First-principles data

Within r2SCAN+SOC, the point defect Ba_La (next to 12 Ge) in La₂IrGe₃ (lanthanum iridium germanide) in P6/mmm (1 of 8 replaced) is found to have a DOS within ~0.4 eV of E_F of 0.430 states/eV per atom. Within r2SCAN+D3(BJ), a sheet of BiSbS2I2 in Pmn21 (2 layers) is found to have an average nearest-neighbor distance of 2.743 angstrom, a thickness between the outermost atoms of 15.55 angstrom and an avg. interlayer spacing of 8.593 angstrom. Within PET-OMAD-S (machine-learned potential), Cu2 Se2 Si1 Te2 Zn1 in Fmm2 is found to have a cell volume per atom of 23.4 Å3/atom. Within DFT (r2SCAN), the (010) As1 Ga3 N1 Sb1 surface in Cm (5.7 Å thick film) is found to have an E_vac − E_VBM of 5.21 eV. Within DFT (r2SCAN), SrIr₂SnSb (strontium iridium tin antimonide) in P4/nmm is found to have a cell volume per atom of 21.9 Å3/atom. CrMnO2F2 in Cmmm was studied in BEEF-vdW, where its net magnetic moment μ equals 1.17 Bohr magnetons per atom. Within hybrid DFT (HSE06), the point defect Se_As in Li₂ThAs₂ (lithium thorium arsenide) in P-3m1 (1 of 18 replaced) (remark: doubtful: it includes the strain energy of another functional's geometry) is found to have a substitution energy E_sub of -0.63 eV. Within DFT (PBEsol), the point defect Mn_Ag in stannite AZTS (1 of 8 replaced) (remark: doubtful: the moment doesn't fit the electron count, so bands are partly filled on this k-mesh) is found to have a net μ_spin per cell of 4.519 μB and a largest single-site spin moment (m_max) of 3.976 μB. Within rev-vdW-DF2, a (10-11)-oriented surface of IrPd₂Sn₄ intermetallic in R-3m (10.8 Å thick film) (remark: doubtful: it includes the strain energy of another functional's geometry) is found to have a surface formation energy of 0.98 J m⁻². L12 TaRh₃ in Pm-3m was studied in PBEsol+SOC, where its computed band gap equals 0.00 eV. Within BEEF-vdW, Rh₂Cu₃Ni₃Pd₄ intermetallic in I4/mmm is found to have a net magnetic moment μ of 0.36 Bohr magnetons per atom. Hf substituting for W (site 1 of 2) in TiTaW2Co12 in Amm2 (1 in 4) was studied in DFT (r2SCAN) (remark: doubtful), where its substitution energy E_sub equals -0.69 eV. An ultrathin sheet of HfTi₂VSe₈ (hafnium titanium vanadium selenide) in P2/m (1L nanosheet) was studied in HISS, where its largest single-site spin moment (m_max) equals 1.874 μB. The point defect Pb_V in 1T-vanadium(IV) sulfide in P-3m1 (1 of 9 replaced) was studied in DFT (r2SCAN), where its DOS within ~0.4 eV of E_F equals 0.445 states/eV per atom, its DOS spin polarization near E_F equals 72.93 %, its net μ_spin per cell equals 7.887 μB and its largest single-site spin moment (m_max) equals 1.358 μB. Within rev-vdW-DF2, C1 Mo2 Si2 Sr1 in P4/mmm is found to have a DOS within ~0.4 eV of E_F of 0.478 states/eV per atom. Within DFT-LDA, the (10-11) surface of RuNi2Cu2 in R-3m (8.8 Å film) is found to have a DOS within ~0.2 eV of E_F of 1.187 states/eV per atom. the (010) As1 Rh1 S1 surface in Pca2₁ (17.3 Å thick film) was studied in hybrid DFT (HSE06), where its computed band gap equals 0.79 eV. Experimentally, bulk As1 Rh1 S1 (phase not stated) has a band gap of 1.2 eV. Within DFT (r2SCAN), the neutral point defect Ni_Co (site 2 of 3) in Co₅Pt₆Ni intermetallic in Immm (36-atom supercell) is found to have a DOS within ~0.4 eV of E_F of 0.808 states/eV per atom, a DOS spin polarization near E_F of -59.80 %, a net μ_spin per cell of 39.8 μB and a largest single-site spin moment (m_max) of 2.209 μB. Within DFT (r2SCAN), mercury(II) selenide (HgSe) in P4₂/mnm is found to have a length of lattice vector a of 7.553 angstrom and a unit cell dimension c of 4.370 angstrom. Within HSE12, a (010)-oriented surface of CsK₂Cl₃ (cesium potassium chloride) in Immm (13.1 Å thick film) is found to have a computed band gap of 6.37 eV. Within WC, a (010)-cut slab of TiPt₂ intermetallic (thickness ≈ 8 Å) is found to have a WF of 4.22 eV. Within HSE12, a (100)-oriented surface of TiAgIn intermetallic in C2/m (14.3 Å thick film) (remark: doubtful: it includes the strain energy of another functional's geometry) is found to have a surface formation energy of 1.08 J m⁻². Within MACE-MPA-0 (machine-learned potential), a (010)-oriented surface of SrAu₂Sn₂ intermetallic in P2₁/m (6.9 Å thick film) is found to have a surface formation energy of 0.55 J m⁻². A (110)-oriented surface of MgHfPt₂Bi₂ intermetallic in I-42d (9.1 Å thick film) was studied in hybrid DFT (HSE06) (remark: doubtful), where its CBM depth below vacuum equals 3.98 eV.